Calculated properties

HSE12s gives Co3Ge (space group Pm-3m, #221) a softest optical mode frequency at q = 0 (negative if unstable) of 164.1 1/cm.
PET-OMAD-S (machine-learned potential) predicts that SiC (space group P3m1) (+3% uniaxial strain along [11-20]) has a softest optical mode frequency at q = 0 (negative if unstable) of 158.3 1/cm.
PBEsol predicts that CsLuO2 (space group P63/mmc) has a softest optical mode frequency at q = 0 (negative if unstable) of 34.93 1/cm, a direction-averaged optical dielectric constant of 4.356, a directionally averaged lattice thermal conductivity κL at 300 K of 7.301 W/(m K), a κL perpendicular to c at 300 K of 8.541 W/(m K), a lattice thermal conductivity in the c direction at 300 K of 4.820 W/(m K) and a lattice thermal conductivity (κxx + κyy + κzz)/3 at 300 K with one isotope per element of 7.302 W/(m K).
r2SCAN gives CaAgSbO4 (space group I-4, #82) a softest optical mode frequency at q = 0 (negative if unstable) of 43.91 1/cm.
PBEsol gives SnLi2Na2O4 (space group C2/m, #12) (+3% strain along the [100] axis, no transverse cell relaxation) a softest optical mode frequency at q = 0 (negative if unstable) of 144.1 1/cm, a direction-averaged optical dielectric constant of 3.205 and a long-wavelength index of refraction (isotropic average) of 1.790.
r2SCAN predicts that CuAsS (space group P-3m1, #164) (-2.4% (10-10) biaxial strain, out-of-plane dimension fixed) has a softest optical mode frequency at q = 0 (negative if unstable) of 53.14 1/cm.
PET-OMat-S+D3(BJ) (machine-learned potential) gives In5P2Sb3 (space group I-4m2) a softest optical mode frequency at q = 0 (negative if unstable) of 31.60 1/cm.
PBEsol gives LiBeP (space group F-43m) a softest optical mode frequency at q = 0 (negative if unstable) of 449.7 1/cm, a direction-averaged optical dielectric constant of 8.270, a long-wavelength index of refraction (isotropic average) of 2.876 and a birefringence n∥ − n⊥ relative to the optic axis of 0.000.
PBEsol gives Lu2LaNO2 (space group P-3m1, #164) a softest optical mode frequency at q = 0 (negative if unstable) of 97.43 1/cm, a basal-plane resistivity due to electron-phonon scattering at 300 K of 11.32 uOhm cm, a phonon-induced electrical resistivity in the c direction at 300 K of 18.94 uOhm cm, an electron-phonon interaction constant lambda of 0.178 and an electronic MFP λe (T = 300 K) of 19.67 nm.
r2SCAN predicts that ordered Na0.5Cs0.5SrCl3 (space group R3, #146) has a softest optical mode frequency at q = 0 (negative if unstable) of 32.16 1/cm, a direction-averaged optical dielectric constant of 2.436, a long-wavelength index of refraction (isotropic average) of 1.561 and a birefringence n∥ − n⊥ relative to the optic axis of -0.007.
r2SCAN predicts that orthorhombic lanthanum cuprate has a softest optical mode frequency at q = 0 (negative if unstable) of 71.06 1/cm.
r2SCAN gives ZnPdRhAl (space group F-43m, #216) a softest optical mode frequency at q = 0 (negative if unstable) of 167.5 1/cm.